[r2SCAN] Sr2InSn2 (P4/mnc, No. 128): distance between nearest tin atoms = 2.95 angstrom, distance between the nearest indium and tin atoms = 3.15 angstrom, distance between the nearest strontium and tin atoms = 3.38 angstrom
[r2SCAN+rVV10] Cs2CrVS4 (Fddd, No. 70): distance between the nearest vanadium and sulfur atoms = 2.21 angstrom, distance between the nearest chromium and sulfur atoms = 2.34 angstrom, distance between the nearest cesium and sulfur atoms = 3.54 angstrom